DFT results

rhombohedral In2Pd4LaMg (#166), cadmium atom occupying a magnesium lattice site, 1 in 4 by DFT (r2SCAN) -> DOS within ~0.4 eV of E_F 0.472 states/eV per atom
hexagonal Ir6MoV (#187), neutral molybdenum on the iridium site (site 2 of 2), 24-atom cell by r2SCAN+SOC -> DOS within ~0.4 eV of E_F 0.557 states/eV per atom
monoclinic Sn2Au2Pd (#15) by hybrid DFT (HSE06) -> DOS within ~0.4 eV of E_F 0.302 states/eV per atom
hexagonal Ir3NbY2 (#194) by rVV10 -> DOS within ~0.4 eV of E_F 0.697 states/eV per atom